1. spinel zinc cobaltite: DFT-r2SCAN G 92 GPa, Young's modulus (Y) 243 GPa
2. Be1 Si1 Zr1 [P6_3/mmc]: DFT-r2SCAN G 123 GPa, Young's modulus (Y) 287 GPa
3. B1 Mn1 Re1 [Pnma], spin polarization neglected: DFT-PBE G 169 GPa, Young's modulus (Y) 435 GPa
4. Au2 Ga2 Sb1 [P6_3/mmc]: DFT-r2SCAN G 17 GPa, Young's modulus (Y) 47 GPa
5. tungsten dinitride [P-6m2]: DFT-r2SCAN G 241 GPa, Young's modulus (Y) 597 GPa
6. C2 Mo1 Nb1 [P6_3/mmc]: DFT-PBE G 147 GPa, Young's modulus (Y) 382 GPa
7. Hf2 K1 La1 S6 [C2/m]: DFT-r2SCAN G 15 GPa, Young's modulus (Y) 38 GPa
8. high-cristobalite aluminum phosphate: DFT-r2SCAN G 41 GPa, Young's modulus (Y) 110 GPa; vs lab value: AlPO4 (berlinite, P3121): shear modulus = 33 GPa (298 K, isotropic average, constant electric field)
9. Sc2Rh3Ir3B [R3m]: DFT-r2SCAN G 121 GPa, Young's modulus (Y) 310 GPa
10. Eu1 Ge1 Zn1 [P6_3/mmc]: DFT-r2SCAN G 44 GPa, Young's modulus (Y) 105 GPa
11. HZO [P2_1]: DFT-r2SCAN G 113 GPa, Young's modulus (Y) 287 GPa
12. BaSc2OF6 [Cmmm]: DFT-r2SCAN G 38 GPa, Young's modulus (Y) 101 GPa
13. Al4 C5 Hf2 [R-3m]: DFT-PBE G 131.1 GPa, Young's modulus (Y) 319 GPa
14. Ge2 Ho1 Nb1 Ru4 [I4_1/amd], spin polarization neglected: DFT-PBE G 83 GPa, Young's modulus (Y) 218 GPa
15. Ba1 F1 Ru1 Sb1 [P4/mmm]: DFT-r2SCAN G 31 GPa, Young's modulus (Y) 81 GPa
16. Ag1 Cu2 Mg3 Pr3 [P-62m]: DFT-PBE G 15 GPa, Young's modulus (Y) 42 GPa